compound  symmetry  method  largest on-site spin moment [Bohr magnetons]
hexagonal CrInO5Zn2  P63/mmc  PBE+U  3.030